First-principles data

Q: What does PBEsol on r2SCAN geometries give for a recoiling Se atom in WSe2 (2H polytype, bonded to 3 W, 150-atom cell at 0 K, at r2SCAN+rVV10's lattice, kicked along [-0.11 -0.89 1 -0.55], 104° from pointing at a bonded neighbour, on a line that passes 1.2 Å from the Se atom 4.9 Å ahead, one trajectory after a recoil of 11.9 eV) (remark: not checked against measurements)?
A: The total formation energy of the relaxed residual defects is 6.24 eV.

Task: estimate the r2SCAN molecular dynamics result for a primary Sb recoil in gallium(III) antimonide (F-43m) (bonded to 4 Ga, 144-atom cell at 0 K, kicked along [-0.2 -1 -0.57], 29° from pointing at a bonded neighbour, on a line that passes 1.3 Å from the Ga atom 2.3 Å ahead) (remark: not checked against measurements).
Answer: E_stored (relaxed defects, E_PKA = 14.3 eV) 4.07 eV

Task: estimate the r²SCAN result for a recoiling B atom in BN (F-43m) (bonded to 4 N, 184-atom cell at 0 K, kicked along [-1 0.15 0.55], 46° from pointing at a bonded neighbour, on a line that passes 0.7 Å from the N atom 2.9 Å ahead, one trajectory after a recoil of 97.2 eV) (remark: not checked against measurements).
Answer: total formation energy of the relaxed residual defects 15.46 eV

Task: estimate the RPBE on r2SCAN geometries result for a primary Hf recoil in hafnium(IV) oxide (monoclinic baddeleyite structure, axes a < b < c, β = 99°, bonded to 7 O, 192-atom cell at 0 K, kicked about 3° off [001], 31° from pointing at a bonded neighbour, on a line that passes 1.1 Å from the O atom 1.8 Å ahead, one trajectory after a recoil of 39.1 eV) (remark: not checked against measurements).
Answer: total formation energy of the relaxed residual defects 9.90 eV